- Nb₃VS₈ in Imm2, No. 44: r2SCAN+D3(BJ) (remark: doubtful: the reference from which the result counts may be unsound) enthalpy of mixing ΔH_mix from the P63/mmc end members NbS₂ and VS₂ -1.674 meV/atom